Relaxed structures from a DFT study of S on As's site at the Al core of the 90° Shockley partial in AlAs (F-43m)

They can include metastable forms and reference structures, such as a clean host or a free molecule. Learned potentials proposed many of the starting structures, and made any amorphous part.

The defect in the dipole's cell (Al288As287S, charge +2, net moment 1 μB), relaxed in r2SCAN:
576
Lattice="19.6482 -19.728 0.0167 22.0094 19.728 -0.0284 0 0 16.0645" pbc="T T T"
Al 22.731 -16.022 0.016
As 15.681 -13.559 0.011
As 22.631 -13.561 0.009
Al 18.007 -12.734 0.011
As 10.988 -10.27 0.023
As 17.977 -10.268 0.006
Al 20.301 -9.452 0.005
As 20.34 -6.988 0.002
As 27.228 -6.998 0.001
Al 22.66 -6.162 0
Al 29.537 -6.216 0.022
Al 8.608 -6.136 0.018
As 36.279 -3.796 -0.007
As 8.513 -3.677 0.019
As 29.605 -3.749 0.017
Al 3.812 -2.868 0.012
Al 1.102 0.417 0.016
Al 7.93 0.401 0.05
As 35.475 2.831 0.01
As 21.188 2.873 -0.008
S 14.399 3.053 -0.008
Al 23.524 3.716 -0.009
Al 37.802 3.707 -0.013
Al 16.669 3.768 0.001
As 30.65 6.115 0.039
As 16.731 6.193 0.007
As 23.633 6.172 -0.002
Al 19.049 6.995 0
Al 25.966 6.988 0.005
Al 32.988 6.968 0.005
As 12.156 9.431 -0.009
As 19.059 9.444 0.006
As 25.998 9.451 0.001
Al 14.458 10.226 0.029
Al 21.365 10.279 -0.003
Al 28.326 10.275 0.013
As 21.321 12.738 -0.007
As 28.298 12.741 -0.004
Al 16.723 13.486 -0.002
Al 23.63 13.564 -0.011
As 23.511 16.023 -0.023
Al 18.887 16.83 -0.022
As 3.441 -0.42 0.077
Al 30.633 3.633 0.099
As 14.431 12.668 0.074
Al 31.922 -3.019 0.231
Al 13.954 0.643 0.244
As 32.478 -0.612 0.745
Al 11.63 0.642 1.357
As 34.78 -0.617 1.751
As 12.258 -3.585 1.855
As 28.848 -0.475 1.941
Al 24.376 0.428 1.932
As 10.98 2.962 1.905
As 16.981 -16.844 2.015
Al 19.294 -16.014 2.021
As 19.174 -13.557 2.017
As 26.062 -13.526 1.994
Al 14.479 -12.765 2.021
Al 21.484 -12.736 2.017
As 14.476 -10.282 2.014
As 21.451 -10.277 2.012
As 28.334 -10.269 1.997
Al 16.812 -9.451 2.016
Al 30.648 -9.519 2.011
Al 9.828 -9.407 2.035
Al 23.756 -9.447 2.012
As 30.643 -7.088 2.016
As 16.856 -6.978 2.016
As 23.788 -6.99 2.008
As 9.841 -6.912 2.022
Al 19.196 -6.166 2.012
Al 26.096 -6.184 2.006
Al 12.19 -6.076 1.952
As 5.03 -3.674 2.028
As 19.333 -3.7 2.014
As 26.195 -3.722 1.999
Al 35.151 -3.049 2.018
Al 21.675 -2.864 2.001
Al 28.502 -2.934 2.016
Al 14.693 -2.82 1.969
As 15.274 -0.403 2.027
As 22.025 -0.412 1.982
Al 17.558 0.4 2.017
Al 39.327 0.433 1.973
As 4.228 2.868 2.002
As 17.732 2.865 1.994
As 24.688 2.878 1.99
Al 34.199 3.585 2.021
Al 20.057 3.712 1.992
Al 27.058 3.682 2.002
Al 6.484 3.757 1.967
Al 13.232 3.807 1.979
As 27.139 6.15 2.009
As 34.149 6.081 2.004
As 13.314 6.224 1.983
As 20.174 6.165 2.008
Al 8.7 7.024 1.959
Al 15.614 7.008 2.024
Al 22.489 7.002 2.006
As 15.614 9.441 2.032
As 29.514 9.446 2.022
As 22.52 9.461 2.007
Al 17.914 10.259 2.016
Al 24.84 10.289 2.007
As 17.87 12.709 2.016
As 24.81 12.753 2.001
Al 20.161 13.55 2.002
Al 27.131 13.589 2.005
As 20.041 16.007 1.988
Al 22.328 16.85 1.985
As 22 19.305 1.993
Al 32.934 -6.306 2.124
Al 7.352 -2.801 2.059
Al 4.643 0.422 2.061
Al 29.486 6.96 2.051
As 7.027 -0.35 2.186
As 31.763 2.782 2.155
As 32.892 -3.871 2.267
Al 31.078 0.412 2.477
As 11.806 -0.391 3.65
Al 11.191 -2.773 3.916
As 38.119 -0.424 3.921
Al 27.702 0.415 3.898
Al 35.74 0.418 3.888
As 14.338 2.861 3.938
Al 9.86 3.812 3.949
As 20.449 -16.852 4.028
Al 22.748 -16.024 4.032
As 15.678 -13.567 4.024
As 22.631 -13.568 4.025
Al 18.005 -12.74 4.024
Al 24.925 -12.74 4.018
As 10.991 -10.278 4.035
As 17.979 -10.276 4.02
As 24.884 -10.29 4.017
Al 20.302 -9.457 4.02
Al 27.184 -9.491 4.011
Al 13.316 -9.41 4.014
As 27.184 -7.053 4.015
As 20.343 -6.995 4.016
As 13.339 -6.916 3.99
Al 29.499 -6.34 4.024
Al 22.659 -6.164 4.015
Al 15.695 -6.126 4.018
Al 8.684 -6.019 4.032
As 29.491 -3.921 4.008
As 36.286 -3.773 4.049
As 22.787 -3.703 4.009
As 15.799 -3.648 4.02
As 8.716 -3.498 4.034
Al 3.797 -2.873 4.027
Al 18.189 -2.861 4.017
Al 25.106 -2.879 4.005
As 3.468 -0.419 4.037
As 25.399 -0.423 3.976
Al 1.137 0.424 4.008
Al 14.09 0.392 4.001
Al 20.925 0.422 4.019
As 28.209 2.839 4.032
As 21.186 2.877 4.001
As 35.454 2.859 4.01
As 7.577 3.006 3.993
Al 16.631 3.706 4.007
Al 23.527 3.713 3.998
Al 37.798 3.7 3.989
As 9.857 6.245 3.957
As 16.728 6.155 4.021
As 23.644 6.175 4.009
Al 12.157 7.011 3.999
Al 19.034 6.983 4.016
Al 25.977 7.001 4.013
Al 32.99 6.957 4.019
As 12.156 9.444 4.009
As 19.057 9.434 4.018
As 26.021 9.473 4.012
Al 14.466 10.214 4.049
Al 21.36 10.274 4.015
Al 28.353 10.317 4.021
As 21.319 12.732 4.01
As 28.361 12.805 4.007
Al 16.724 13.5 4.033
Al 23.625 13.56 4.006
As 23.503 16.018 3.995
Al 18.883 16.851 3.987
As 18.58 -0.415 4.065
As 30.646 6.109 4.082
As 14.449 12.645 4.091
Al 30.62 3.627 4.151
Al 31.701 -3.045 4.27
Al 8.046 0.606 4.272
As 31.186 -0.626 4.804
Al 10.385 0.625 5.346
As 28.874 -0.622 5.779
As 34.807 -0.482 5.927
Al 39.305 0.422 5.939
As 10.977 2.949 5.927
Al 13.247 3.752 5.943
As 16.963 -16.852 6.027
Al 19.284 -16.024 6.034
As 19.166 -13.564 6.035
As 26.068 -13.524 6.039
Al 14.513 -12.725 6.032
Al 21.479 -12.745 6.034
As 14.491 -10.254 6.019
As 21.443 -10.285 6.03
As 28.34 -10.273 6.018
Al 23.749 -9.459 6.024
Al 30.651 -9.508 6.039
Al 9.828 -9.411 6.042
Al 16.824 -9.439 6.025
As 16.865 -6.972 6.016
As 23.774 -7.005 6.025
As 9.841 -6.915 6.037
Al 19.202 -6.164 6.023
Al 26.083 -6.215 6.026
Al 12.187 -6.078 6.016
As 26.157 -3.763 6.022
As 5.016 -3.7 6.026
As 19.337 -3.703 6.017
As 12.246 -3.582 6.01
Al 28.467 -3.043 6.006
Al 21.678 -2.867 6.018
Al 35.127 -2.945 6.037
Al 7.329 -2.82 6.028
As 22.029 -0.417 6.025
Al 24.352 0.441 6.003
As 4.233 2.876 6.029
As 17.734 2.866 6.017
As 24.667 2.889 6.015
Al 20.059 3.701 6.014
Al 27.026 3.705 6.016
Al 6.499 3.759 6.028
As 13.296 6.19 5.996
As 20.171 6.159 6.022
As 27.129 6.168 6.028
As 34.196 6.16 6.026
Al 8.713 7.016 5.982
Al 15.598 6.985 6.028
Al 22.487 6.994 6.018
As 22.519 9.454 6.021
As 29.509 9.462 6.036
Al 17.913 10.244 6.028
Al 24.839 10.279 6.02
As 17.88 12.691 6.028
As 24.805 12.741 6.013
Al 20.163 13.555 6.016
Al 27.125 13.571 6.011
As 20.042 16.017 5.998
Al 22.331 16.858 6.001
As 22.012 19.316 5.978
As 30.644 -7.071 6.05
Al 32.943 -6.298 6.11
Al 14.656 -2.829 6.054
As 6.802 -0.411 6.135
As 15.003 -0.372 6.135
Al 4.509 0.418 6.082
Al 17.399 0.42 6.056
Al 34.275 3.696 6.052
Al 29.473 6.983 6.065
As 15.612 9.425 6.052
As 32.909 -3.86 6.197
As 31.941 2.833 6.175
Al 32.594 0.455 6.489
As 10.36 -0.389 7.686
Al 10.863 -2.813 7.942
Al 27.94 0.42 7.914
Al 35.963 0.398 7.887
Al 9.88 3.786 7.941
As 20.445 -16.852 8.044
Al 22.744 -16.022 8.049
As 15.68 -13.557 8.043
As 22.637 -13.561 8.041
Al 18.006 -12.731 8.044
Al 24.923 -12.7 8.033
As 17.975 -10.265 8.04
As 24.9 -10.252 8.033
Al 20.3 -9.451 8.038
Al 27.209 -9.456 8.028
Al 13.323 -9.436 8.031
As 13.364 -6.958 8.006
As 20.339 -6.986 8.036
As 27.231 -7.003 8.034
Al 15.714 -6.157 8.031
Al 22.659 -6.161 8.034
Al 8.618 -6.125 8.048
As 29.607 -3.755 8.05
As 36.279 -3.796 8.025
As 8.534 -3.658 8.048
As 15.846 -3.693 8.027
As 22.79 -3.696 8.03
Al 3.82 -2.864 8.045
Al 18.21 -2.878 8.029
Al 25.115 -2.864 8.023
As 18.566 -0.43 8.023
As 25.554 -0.417 7.952
As 38.267 -0.434 7.976
Al 1.109 0.419 8.048
Al 20.894 0.425 8.013
As 35.475 2.831 8.042
As 7.641 2.887 8.019
As 21.187 2.875 8.025
As 28.235 2.86 8.004
As 14.351 3.027 8.011
Al 23.522 3.717 8.024
Al 37.802 3.708 8.019
Al 16.673 3.751 8.026
As 9.859 6.219 7.986
As 16.743 6.19 8.036
As 23.634 6.174 8.031
Al 12.16 6.991 8.008
Al 19.047 7.001 8.031
Al 25.966 6.991 8.037
Al 32.987 6.968 8.037
As 12.159 9.424 8.022
As 19.065 9.451 8.038
As 26.002 9.455 8.033
Al 21.369 10.284 8.029
Al 28.33 10.281 8.045
As 21.326 12.742 8.025
As 28.306 12.751 8.028
Al 16.723 13.485 8.03
Al 23.634 13.568 8.022
As 23.518 16.028 8.01
Al 18.887 16.83 8.01
As 10.987 -10.27 8.055
Al 29.541 -6.223 8.054
As 3.453 -0.416 8.109
Al 7.996 0.428 8.088
Al 30.631 3.633 8.132
As 30.649 6.115 8.071
Al 14.46 10.224 8.06
As 14.432 12.666 8.106
Al 14.069 0.629 8.187
Al 31.922 -3.021 8.263
As 32.477 -0.613 8.777
Al 11.521 0.631 9.564
As 34.779 -0.618 9.783
As 12.25 -3.6 9.9
As 16.982 -16.843 10.046
As 19.175 -13.556 10.048
As 26.069 -13.523 10.027
Al 21.486 -12.736 10.047
As 14.475 -10.279 10.046
As 21.452 -10.277 10.042
As 28.34 -10.278 10.033
Al 30.655 -9.529 10.046
Al 23.757 -9.449 10.042
As 23.789 -6.992 10.039
Al 19.193 -6.164 10.046
Al 26.098 -6.185 10.037
Al 12.187 -6.09 9.988
As 19.327 -3.698 10.049
As 26.196 -3.723 10.03
Al 21.67 -2.863 10.034
Al 28.504 -2.936 10.047
Al 14.676 -2.85 10.014
As 28.85 -0.477 9.972
As 22.013 -0.41 10.016
Al 17.505 0.42 10.039
Al 24.369 0.429 9.965
Al 39.325 0.433 10.002
As 4.243 2.871 10.038
As 17.75 2.872 10.033
As 24.681 2.879 10.026
As 10.967 2.971 9.972
Al 20.065 3.71 10.034
Al 27.054 3.681 10.036
Al 6.499 3.763 10.009
Al 13.236 3.819 10.037
As 27.137 6.149 10.041
As 34.148 6.082 10.036
As 13.299 6.24 10.04
As 20.174 6.165 10.038
Al 8.713 7.013 9.995
Al 15.609 6.999 10.044
Al 22.488 7.003 10.038
As 22.522 9.463 10.039
Al 17.912 10.258 10.046
Al 24.842 10.292 10.04
As 17.87 12.709 10.048
As 24.814 12.756 10.033
Al 20.161 13.55 10.034
Al 27.135 13.594 10.037
As 20.041 16.007 10.019
Al 22.329 16.85 10.016
As 21.997 19.305 10.018
Al 19.295 -16.013 10.05
Al 14.478 -12.764 10.053
Al 9.825 -9.41 10.067
Al 16.81 -9.447 10.051
As 30.646 -7.096 10.05
As 16.852 -6.972 10.055
As 9.837 -6.914 10.056
As 5.04 -3.668 10.06
Al 35.151 -3.049 10.05
Al 7.364 -2.794 10.091
As 15.185 -0.42 10.083
Al 4.661 0.427 10.087
Al 34.198 3.585 10.053
Al 29.484 6.959 10.083
As 15.615 9.436 10.063
As 29.512 9.445 10.054
Al 32.934 -6.308 10.156
As 7.06 -0.339 10.209
As 31.763 2.782 10.186
As 32.892 -3.873 10.299
Al 31.079 0.412 10.509
As 11.814 -0.424 11.777
Al 27.702 0.415 11.927
Al 35.74 0.417 11.919
Al 24.924 -12.739 12.049
As 24.884 -10.29 12.048
Al 27.184 -9.491 12.04
Al 13.316 -9.411 12.048
As 27.185 -7.053 12.046
As 20.344 -6.995 12.047
As 13.337 -6.917 12.029
Al 22.66 -6.165 12.045
As 29.492 -3.922 12.039
As 22.787 -3.705 12.039
Al 25.106 -2.88 12.035
Al 11.178 -2.812 11.969
As 3.46 -0.419 12.049
As 25.399 -0.424 12.004
As 38.119 -0.424 11.952
Al 1.132 0.423 12.03
Al 20.9 0.422 12.045
As 14.337 2.874 12.032
As 21.179 2.876 12.048
As 35.453 2.859 12.041
As 7.579 3.017 12.048
Al 16.634 3.71 12.035
Al 23.523 3.711 12.038
Al 37.798 3.7 12.019
Al 9.871 3.795 12.03
As 9.861 6.232 12.004
As 16.726 6.158 12.05
As 23.641 6.173 12.042
Al 12.155 7.01 12.049
Al 19.033 6.983 12.044
Al 25.975 7 12.046
As 19.056 9.435 12.049
As 26.02 9.471 12.045
Al 21.36 10.274 12.046
As 21.318 12.731 12.041
As 28.357 12.803 12.041
Al 23.625 13.56 12.038
As 23.502 16.017 12.025
Al 18.883 16.851 12.018
As 20.448 -16.852 12.057
Al 22.747 -16.023 12.062
As 15.678 -13.567 12.055
As 22.63 -13.568 12.055
Al 18.005 -12.74 12.054
As 10.99 -10.279 12.068
As 17.979 -10.276 12.052
Al 20.302 -9.458 12.05
Al 29.5 -6.341 12.054
Al 15.692 -6.119 12.06
Al 8.68 -6.025 12.069
As 36.286 -3.774 12.08
As 15.789 -3.636 12.074
As 8.706 -3.503 12.075
Al 3.796 -2.873 12.058
Al 18.182 -2.86 12.052
As 18.539 -0.41 12.087
Al 14.085 0.413 12.097
As 28.209 2.838 12.063
As 30.646 6.108 12.114
Al 32.99 6.957 12.051
As 12.155 9.443 12.057
Al 14.466 10.212 12.078
Al 28.352 10.314 12.054
As 14.449 12.644 12.123
Al 16.724 13.499 12.064
Al 30.62 3.626 12.182
Al 31.702 -3.045 12.301
Al 8.037 0.617 12.318
As 31.187 -0.626 12.835
Al 10.35 0.596 13.446
As 28.875 -0.621 13.81
As 16.867 -6.974 14.05
As 19.34 -3.704 14.045
Al 28.467 -3.042 14.036
Al 21.68 -2.869 14.048
As 34.808 -0.482 13.959
As 22.025 -0.419 14.043
Al 24.35 0.439 14.028
Al 39.305 0.421 13.969
As 11.007 2.92 14.014
As 24.669 2.887 14.048
Al 27.028 3.704 14.049
Al 13.261 3.753 14.02
Al 8.703 7.02 14.014
As 24.799 12.737 14.045
Al 20.162 13.554 14.047
Al 27.119 13.566 14.044
As 20.04 16.016 14.03
Al 22.33 16.857 14.032
As 22.012 19.316 14.006
As 16.961 -16.853 14.057
Al 19.281 -16.025 14.063
As 19.165 -13.565 14.065
As 26.06 -13.522 14.073
Al 14.514 -12.727 14.064
Al 21.478 -12.745 14.064
As 14.492 -10.255 14.052
As 21.443 -10.285 14.061
As 28.336 -10.269 14.05
Al 23.748 -9.459 14.054
Al 30.644 -9.499 14.075
Al 9.828 -9.412 14.075
Al 16.825 -9.441 14.057
As 30.642 -7.064 14.085
As 23.774 -7.005 14.056
As 9.84 -6.917 14.073
Al 32.943 -6.298 14.142
Al 19.204 -6.165 14.053
Al 26.083 -6.214 14.055
Al 12.187 -6.078 14.057
As 26.157 -3.763 14.052
As 5.006 -3.706 14.058
As 12.244 -3.581 14.063
Al 35.127 -2.945 14.07
Al 7.315 -2.819 14.068
Al 14.648 -2.792 14.11
As 6.755 -0.415 14.146
Al 4.477 0.413 14.102
Al 17.389 0.412 14.104
As 4.218 2.874 14.062
As 17.704 2.864 14.063
Al 20.045 3.702 14.06
Al 34.276 3.696 14.084
Al 6.482 3.76 14.073
As 13.305 6.18 14.06
As 20.166 6.158 14.053
As 27.129 6.166 14.06
As 34.196 6.16 14.058
Al 15.605 6.991 14.055
Al 22.486 6.991 14.051
Al 29.473 6.981 14.098
As 15.611 9.427 14.085
As 22.516 9.451 14.053
As 29.508 9.46 14.069
Al 17.914 10.243 14.059
Al 24.836 10.275 14.052
As 17.879 12.69 14.061
As 32.909 -3.859 14.229
As 14.993 -0.316 14.234
As 31.942 2.833 14.206
Al 32.595 0.455 14.521
As 10.228 -0.417 15.731
Al 27.94 0.42 15.944
Al 35.966 0.398 15.92
As 13.367 -6.96 16.041
Al 10.829 -2.807 15.976
As 18.593 -0.434 16.049
As 25.554 -0.418 15.979
As 38.271 -0.434 16.01
Al 20.911 0.42 16.04
As 7.629 2.875 16.049
As 28.238 2.86 16.036
Al 9.861 3.794 15.985
As 9.847 6.227 16.016
Al 12.145 7.002 16.048
As 20.435 -16.855 16.075
Al 24.916 -12.697 16.067
As 24.895 -10.25 16.065
Al 27.202 -9.45 16.058
Al 13.324 -9.437 16.065
Al 15.715 -6.155 16.061
As 15.853 -3.691 16.055
As 22.792 -3.697 16.06
Al 18.218 -2.879 16.06
Al 25.116 -2.865 16.054
